Computed values

| compound | case | theory | backward pull on the SiCl unit 111.6 fs into the trajectory [eV/Å] | backward pull on the SiCl unit 140.2 fs into the trajectory [eV/Å] |
|---|---|---|---|---|
| Cl-modified (100) Si (2×1 reconstruction, starting termination of one H per dimer atom, 3.4 Cl-for-H substitutions per nm²) | recoil ejection of SiCl from the surface, single 10.13 eV recoil event, entire SiCl fragment knocked perpendicularly away from the surface, initially held by 3 Si–Si bonds with its Si atom 1.96 Å lower than the highest atom, lateral cell area 1.18 nm², 0 K | r2SCAN molecular dynamics | 0.65 | 0.29 |